At the r²SCAN+rVV10 on rescaled r²SCAN geometries level, interstitial N diffusion in titanium disilicide (Cmcm) (remark: not checked against measurements; an unconverged hop may be higher) shows a diffusion barrier in the (010) plane without zero-point correction of 1.12 eV and a ZPE-corrected (010) in-plane migration barrier (ZPE from r2SCAN) of 1.09 eV.